Crystal; Symmetry; Theory; Result
La2NNiSn; P21/m, #11; DFT (r2SCAN); formation energy -1.0 eV/atom
FNp3O7; Cmmm, #65; r²SCAN+U; largest spin moment within a sphere 1.85 μB
BaCrF6Na; P312, #149; r²SCAN + spin-orbit coupling; "orbital moments (spins along c, Cr) -0.027 μB; orbital moments (spins along [1 −1 0], Cr) -0.027 μB"
AgVO3; R-3; DFT (r2SCAN); "bulk over shear modulus 3.78; longitudinal sound speed 5.31 km/s; transverse sound speed 2.35 km/s; mean sound speed 2.65 km/s; Debye temperature 346 K; minimum lattice thermal conductivity 1.1 W/(m K)"
Hf3CuAu2Al3; P-62m; DFT (r2SCAN); "colour CIELAB (L*) 79; colour CIELAB (a*) -4; colour CIELAB (b*) 3; colour CIELAB (C*) 5"
AmCl4Cs2O2; C2/m, #12; r²SCAN+rVV10; electron mass (at 13° from a) 50 m_e
CuIrSr; Imma, #74; DFT (r2SCAN); "elastic constant (C44) 53.4 GPa; elastic constant (C55) 45.5 GPa; elastic constant (C66) 34.3 GPa"
Ni2TeTh2; C2/m, #12; DFT (r2SCAN); "electrons per atom (filled shells, Te 5s) 1.7; band centre from the Fermi level (filled shells, Te 5s) -11.96 eV; electrons per atom (filled shells, Te 5p) 4.4; band centre from the Fermi level (filled shells, Te 5p) -3.63 eV"
C3HF6KO4S2; C2/c, #15; r²SCAN+rVV10; "electron mass within layers 1.9 m_e; electron density of states mass 3.0 m_e; effective density of conduction states at 300 K 1.3e+20 per cm³; distance to the next conduction band 0.00 eV; hole mass within layers 41 m_e; hole density of states mass 20 m_e"
LaNiO4Sr; I4mm, #107; r²SCAN+U; site moments (Ni) 1.19 μB
Ca2H2(CN2); P-3m1; r²SCAN shifted to the HSE06 gap; "onset of direct absorption at 1 per μm 5.06 eV; calculated onset above band gap 1.03 eV; onset of direct absorption at 10 per μm 5.11 eV; direct absorption at 589 nm 0.00 per μm; efficiency of an ideal solar cell 0.5 μm thick by direct absorption 0.0 %"
O14P2Pb3WZn3; P321, #150; DFT (r2SCAN); "field gradient Vzz (W) -0.56 ×10²¹ V/m²; field gradient's asymmetry (W) 0.00; field gradient Vzz (P) -1.86 ×10²¹ V/m²; field gradient's asymmetry (P) 0.00"
FeMg14O16V; P4/mmm, #123; r²SCAN+U; "mean Bader basin volume (Mg) 4.5 Å³; mean Bader basin volume (Fe) 9.0 Å³; mean Bader basin volume (V) 9.3 Å³; mean Bader basin volume (O) 13.8 Å³"
NiRh2Se2; Ibam, #72; DFT (r2SCAN); resistivity times mean free path along worst axis 39.5 ×10⁻¹⁶ Ω m²
Al2AuMg; Cmcm, #63; DFT (r2SCAN); "mean Bader charge (Mg) 1.60 e; mean Bader charge (Au) -3.73 e; mean Bader charge (Al) 1.07 e"
Pd9TaZn2; P4/mmm, #123; DFT (r2SCAN); "electrons per atom (filled shells, Ta 5d) 3.6; band centre from the Fermi level (filled shells, Ta 5d) -3.40 eV; electrons per atom (filled shells, Pd 4d) 9.3; band centre from the Fermi level (filled shells, Pd 4d) -2.81 eV; electrons per atom (filled shells, Zn 3d) 10; band centre from the Fermi level (filled shells, Zn 3d) -6.86 eV"